Crystal & Space group & System & Functional & Remark & Result \\
\hline
FeLa$_2$LiO$_6$ & R$\bar{3}$ & neutral missing La atom (v$_{La}$), 40-atom supercell, elemental reference states & r2SCAN & not the ground state & energy of formation 13.8 eV \\
Pt5PdZn2 & Pbam & Cd substituting for Zn, 1 in 8 & PBEsol & - & substitution energy E$_{sub}$ 0.6 eV \\
Mg2La3Ga9 & C2/m & neutral La-on-Ga antisite (12-fold site), 28-atom cell, from the pure elements & SevenNet-0 (machine-learned potential) & - & energy of formation 0.3 eV \\
Cu (copper) & Fm$\bar{3}$m & vanadium on a lattice site, 12.5% V-doped & r²SCAN+rVV10 & - & density of states within about 0.4 eV of the Fermi energy 0.476 states/eV per atom; spin polarization near the Fermi level 22.35 %; net magnetic moment of the simulation cell (spin only) 3.03 Bohr magnetons; maximum local spin moment 2.257 Bohr magnetons \\
Co$_8$NbZr$_3$ & Cm & - & PBEsol & doubtful: the average over energy may be far from the value at the Fermi level itself, and can even change the other way & density of states within about 0.4 eV of the Fermi energy 1.297 states/eV per atom \\
AlPt$_4$Sr$_2$Ge$_3$ & P$\bar{4}$m2 & neutral missing Ge atom (v$_{Ge}$) (5-fold site), 30-atom supercell & PBEsol & - & density of states within about 0.4 eV of the Fermi energy 0.510 states/eV per atom \\
Rh$_6$LaSi$_3$Sb & P$\bar{6}$m2 & neutral missing Rh atom (v$_{Rh}$) (4-fold site), 33-atom supercell & TPSS & - & density of states within about 0.4 eV of the Fermi energy 0.426 states/eV per atom \\
ε-Al$_8$Fe$_5$ & - & Ti-on-Fe substitution (Ti$_{Fe}$) (12-fold site), 1 out of 10 & HSE06 & - & density of states within about 0.4 eV of the Fermi energy 0.264 states/eV per atom; spin polarization near the Fermi level -8.16 %; net magnetic moment of the simulation cell (spin only) 21.75 Bohr magnetons; maximum local spin moment 2.965 Bohr magnetons \\
Ti3Nb2Al2 & R-3m & (0001) surface, 20.0 Å film & LDA & - & density of states within about 0.2 eV of the Fermi energy 1.186 states/eV per atom \\
CoTiGeSi(100) surface & Pmn2$_1$ & 5.7 Å thick & WC & - & work function 4.5 eV \\
SnSrBaO$_4$ & Cmcm & - & SevenNet-0 (machine-learned potential) & - & maximum zone-centre phonon frequency ω$_{max}$ of the modelled cell 703.6 cm⁻¹; Ba$_2$SnO$_4$–Sr$_2$SnO$_4$ mixing energy (I4/mmm endmembers as reference) 15.37 meV per atom \\
ZnGa$_2$S$_4$ (zinc thiogallate) & P$\bar{4}$2m & As-on-S substitution (As$_{S}$), 1 out of 16 & HSE06 & - & calculated largest energy gap near the Fermi level 1.549 eV; calculated HOMO-LUMO gap 1.549 eV; net magnetic moment of the simulation cell (spin only) 1 Bohr magnetons; maximum local spin moment 0.424 Bohr magnetons \\
LaGaAl & P63/mmc & In substituting for Al, 1 in 8 & PBEsol & - & substitution energy E$_{sub}$ 0.1 eV \\
Pd2SbTe3 & P-3 & Sn substituting for Sb, 1 in 6 & HSE12 & - & density of states within about 0.4 eV of the Fermi energy 0.319 states/eV per atom \\
CdPb$_2$SSe$_2$ & Imm2 & - & r2SCAN & - & ΔH$_f$ -0.7 eV atom⁻¹ \\
AlGa$_2$Ta & I4/mmm & - & PET-OMAD-S (machine-learned potential) & - & K$_0$ 132 GPa \\